We ran PET-MAD-S 1.6 (machine-learned potential) on Si₂CSn (Fmm2) ((001)-plane biaxial strain: +3.6%) and found that its E(ε) − E(0) is 29.39 meV per atom and its average in-plane stress (tensile positive) is 6.780 GPa.
We ran vdW-DF3-opt1 on CaPtAs2O8 (C2/m) (+1% biaxial strain in the (001) plane) and found that its E(ε) − E(0) is 0.724 meV per atom and its average in-plane stress (tensile positive) is 1.082 GPa.
We ran optPBE-vdW on InGa₃Te₂S₂ (P3m1) (+3.38% [11̄00]/[112̄0] shear strain) and found that its E(ε) − E(0) is 2.100 meV per atom and its τ is 0.756 GPa.
When the Pt-Au compound PtAu₃ (C2/m) ((001)-plane biaxial strain: -1.2%) is calculated with SevenNet-l3i5 (machine-learned potential), the E(ε) − E(0) is 1.971 meV per atom and the average in-plane stress (tensile positive) is -1.551 GPa.
We ran r²SCAN+D4 on Cs₅H₃F₂ (C2/m) ((001)-plane biaxial strain: -1.2%) and found that its E(ε) − E(0) is 0.777 meV per atom and its average in-plane stress (tensile positive) is -0.361 GPa.
When strontium zinc oxide (SrZnO₂) (R3̄m) ((0001)-plane biaxial strain: -1.2%) is calculated with r²SCAN, the E(ε) − E(0) is 1.776 meV per atom and the average in-plane stress (tensile positive) is -1.135 GPa.
We ran DFT-LDA on tellurium disulfide (TeS₂) (R3̄m) ((0001)-plane biaxial strain: -1%) and found that its E(ε) − E(0) is 1.675 meV per atom and its average in-plane stress (tensile positive) is -1.166 GPa.
When LiBiS2 (R-3m) (+0.75% biaxial strain in the (0001) plane) is calculated with DFT-LDA, the E(ε) − E(0) is 0.693 meV per atom and the average in-plane stress (tensile positive) is 0.839 GPa.
When CuAu-ordered copper indium sulfide (P4̄m2) ((001)-plane biaxial strain: +1%) is calculated with PET-MAD-S 1.6+D3(BJ) (machine-learned potential), the E(ε) − E(0) is 0.868 meV per atom and the average in-plane stress (tensile positive) is 0.662 GPa.
When rock salt zirconium mononitride ((111)-plane biaxial strain: +3%) is calculated with PET-OMat-S (machine-learned potential), the E(ε) − E(0) is 25.69 meV per atom and the average in-plane stress (tensile positive) is 11.27 GPa.
When ordered In₀.₈Al₀.₂Sb (I4̄m2) (+2.25% [110]/[001] shear strain) is calculated with vdW-DF2, the E(ε) − E(0) is 1.270 meV per atom and the τ is 0.475 GPa.
When Ag2InBS4 (I-4) (+2% biaxial strain in the (001) plane) is calculated with WC, the E(ε) − E(0) is 3.187 meV per atom and the average in-plane stress (tensile positive) is 1.320 GPa.
When Sc₂SbAsO₆ (R3m) ((101̄0)-plane biaxial strain: -1.6%) is calculated with DFT-LDA, the E(ε) − E(0) is 3.014 meV per atom and the average in-plane stress (tensile positive) is -2.195 GPa.
When ordered Mg₀.₇₅Zn₀.₂₅O (Pm3̄m) ((001)-plane biaxial strain: +2%) is calculated with PET-MAD-S 1.6 (machine-learned potential), the E(ε) − E(0) is 6.831 meV per atom and the average in-plane stress (tensile positive) is 5.526 GPa.
When the hafnium zirconium tin sulfide HfZrSnS₆ (Cm) ((001)-plane biaxial strain: +2%) is calculated with r²SCAN+D3(BJ), the E(ε) − E(0) is 8.856 meV per atom and the average in-plane stress (tensile positive) is 3.007 GPa.
When NaICl₂ (C2/c) ((001)-plane biaxial strain: -1%) is calculated with GGA-PBEsol, the E(ε) − E(0) is 0.333 meV per atom and the average in-plane stress (tensile positive) is -0.186 GPa.
We ran GGA-PBEsol on wurtzite BP (P63mc) (+1% biaxial strain in the (10-10) plane) and found that its E(ε) − E(0) is 3.177 meV per atom and its average in-plane stress (tensile positive) is 4.385 GPa.
We ran MACE-MPA-0 (machine-learned potential) on Si5C (P3m1) (+1.6% biaxial strain in the (0001) plane, other dimensions held) and found that its E(ε) − E(0) is 4.740 meV per atom and its average in-plane stress (tensile positive) is 2.701 GPa.
We ran vdW-DF-cx on CsKAgSb (P21/m) (-3.6% biaxial strain in the (001) plane, other dimensions held) and found that its E(ε) − E(0) is 13.03 meV per atom and its average in-plane stress (tensile positive) is -1.749 GPa.
We ran optPBE-vdW on HgZnSSe (P3m1) ((0001)-plane biaxial strain: +1%) and found that its E(ε) − E(0) is 1.151 meV per atom and its average in-plane stress (tensile positive) is 0.777 GPa.
When ordered Si₀.₅Ge₀.₁₂₅Sn₀.₃₇₅ (Cmm2) ((001)-plane biaxial strain: +1.5%) is calculated with PET-MAD-S 1.6 (machine-learned potential), the E(ε) − E(0) is 3.596 meV per atom and the average in-plane stress (tensile positive) is 1.482 GPa.
We ran GFN1-xTB (tight binding) on zinc blende beryllium selenide ((001)-plane biaxial strain: +3%) and found that its E(ε) − E(0) is 15.12 meV per atom and its average in-plane stress (tensile positive) is 4.553 GPa.
When aluminum (Al) (Fm3̄m) (-3.6% [111] uniaxial strain, lateral dimensions fixed) is calculated with r²SCAN (remark: doubtful: the k-mesh, or the interpolation on it, may be too coarse), the E(ε) − E(0) is 12.21 meV per atom and the σ_uniaxial (tensile > 0) is -7.625 GPa.
When the strontium magnesium oxide Sr₅MgO₆ (C2/m) ((100)-plane biaxial strain: +2%) is calculated with rigid-ion Morse (force field), the E(ε) − E(0) is 4.831 meV per atom and the average in-plane stress (tensile positive) is 2.397 GPa.
When CdSiBi2 (I-42d) (+2% uniaxial strain along [100]) is calculated with r²SCAN, the E(ε) − E(0) is 1.471 meV per atom and the σ_uniaxial (tensile > 0) is 0.715 GPa.
We ran CHGNet 0.3.0 (machine-learned potential) on FeSi-type ruthenium monosilicide (P2₁3) (under uniaxial strain of -3% in the [001] direction) and found that its E(ε) − E(0) is -7.777 meV per atom and its σ_uniaxial (tensile > 0) is -0.700 GPa.
We ran PET-MAD-S 1.6+D3(BJ) (machine-learned potential) on Ga₃PAs₂ (I4̄m2) ((001)-plane biaxial strain: -1.2%) and found that its E(ε) − E(0) is 2.261 meV per atom and its average in-plane stress (tensile positive) is -1.421 GPa.
When chalcopyrite CuAlSe2 (I-42d) (+0.75% uniaxial strain along [110]) is calculated with r²SCAN, the E(ε) − E(0) is 0.323 meV per atom and the σ_uniaxial (tensile > 0) is 0.631 GPa.
We ran r²SCAN on wolframite-type GaTaO4 (P2/c) (+1.2% biaxial strain in the (001) plane) and found that its E(ε) − E(0) is 3.518 meV per atom and its average in-plane stress (tensile positive) is 4.337 GPa.
We ran MACE-MPA-0 (machine-learned potential) on orthorhombic BTO (+1.5% [010]/[001] shear strain) and found that its E(ε) − E(0) is 0.157 meV per atom and its τ is 0.254 GPa.
We ran SevenNet-0 (machine-learned potential) on the barium strontium oxide Ba₃Sr₄O₇ (Immm) (under uniaxial strain of -3.6% in the [001] direction) and found that its E(ε) − E(0) is 7.862 meV per atom and its σ_uniaxial (tensile > 0) is -3.607 GPa.
When the potassium rubidium platinum hydride KRb₃Pt₂H₄ (P4̄m2) (under uniaxial strain of -2.4% in the [100] direction) is calculated with PET-MAD-S 1.6 (machine-learned potential), the E(ε) − E(0) is 1.334 meV per atom and the σ_uniaxial (tensile > 0) is -0.714 GPa.